DFT results

We ran r2SCAN+rVV10 on one Nb atom on free-standing graphene with a six-atom hole (one ring) whose 6 rim atoms are replaced by N (where it lands) (remark: the spin state depends on the k-mesh) and found that its local magnetic moment on the Nb atom from Hirshfeld partitioning is 2.52 Bohr magnetons and its N↑ − N↓ is 1.01 Bohr magnetons.